Calculated properties

The Zn_Ga–H_i center in indium gallium zinc oxide in P2/m, no. 10 (Ga and Zn ordered in rows, charge 0, Cs symmetry) was studied in DFT-r2SCAN, where its bond length H-O (at the defect) equals 0.973 Å, its distance H···O (to the nearest acceptor that the defect's H faces) equals 1.883 Å and its net spin moment equals 0 μB.
The N PKA in trisilicon tetranitride (β-Si3N4 structure, off the threefold axes, bonded to 3 Si, 182-atom cell at 0 K, kicked along [-0.17 0.03 0.14 1], 56° from pointing at a bonded neighbour, on a line that passes 1.4 Å from the Si atom 1.0 Å ahead, one trajectory after a recoil of 20.6 eV) was studied in r2SCAN molecular dynamics, where its number of vacant N sites left equals 1, its number of vacant Si sites left equals 0.00, its number of atoms left out of place (interstitial, shifted or on another element's site) equals 2, its number of atoms that took a like atom's site equals 0.00 and its final distance of the struck atom from its site equals 4.1 Å.
Within DD-r2SCAN, the point defect Ir_Si in quartz (silicon dioxide) in P3_221, no. 154 (net spin 3 μB at charge 0 and 2 μB at charge -1, in a metastable form at charge -1) is found to have a transition level above valence band (0/-1) of 5.89 eV and a transition level below conduction band (0/-1) of 4.69 eV.
Within RPBE ΔSCF on r2SCAN+rVV10 geometries, an O atom (in CH3O2S; bonded to S, and to Ru of the surface; one of 2 alike) of reacted MeSO3H (split into CH3O2S (on Ru) and OH (on Ru)) on bare Ru(0001) surface (coverage 0.99 per nm²) (remark: its lab check passed, but had no case like this; other products may be lower) is found to have a core-level O 1s binding energy (from the Fermi level, calibrated to one measured line) of 530.92 eV.
Within r2SCAN ΔSCF, an O atom (bonded to 1 Ti at 1.87 Å and 2 Zr at 2.14 to 2.25 Å; 2.0 Å into the amorphous ZrO2 from the electrode's outer plane) in a stack of TiN(001)/amorphous ZrO2/TiN(001) with an excess of 5.2 O atoms nm⁻² (remark: atoms' shifts narrowly missed their lab check; one small model of the interface; the oxide's binding energies are probably too high) is found to have a core-level O 1s binding energy (from the Fermi level, calibrated to one measured line) of 530.10 eV.
Within rev-vdW-DF2, the reaction SiClCH3* → CH3* + SiCl* on Si-terminated tetragonal MoSi2(112) (remark: not checked against measurements; the surface itself rearranges) is found to have a reaction energy (each species adsorbed separately) of -0.11 eV.
Vanadium replacing Hf in baddeleyite-type hafnium dioxide (charge +1, no free-carrier scattering, 1e20 defects/cm³, averaged over directions) was studied in PBEsol (partly with r2SCAN force constants) + T-matrix and Boltzmann transport (remark: the same calculation in r2SCAN missed its lab check on dopants that give free carriers; the defect's scattering is probably a little low; the host's anharmonic force constants fit less well than usual), where its lattice thermal conductivity at 300 K (with only the defect's force-constant change) equals 10.8 W/(m K).
A surface Si atom (bonded to 2 Si, and to 2 F of the adsorbate; level with the adsorbate-free surface's top heavy atom) beside reacted SF6 (split into F4S (with no bond to the surface) and 2 × F (on Si)) on (2×1)-reconstructed Si(100) surface with each dimer atom capped by one H (coverage 0.85 per nm²) was studied in PBEsol ΔSCF on r2SCAN+rVV10 geometries (remark: its lab check passed, but had no case like this; other products may be lower), where its core-level Si 2p3/2 binding energy (from the vacuum level of the adsorbate-free surface, calibrated to one measured line) equals 106.11 eV and its core-level Si 2p3/2 binding-energy shift (relative to the substrate's own line) equals 2.12 eV.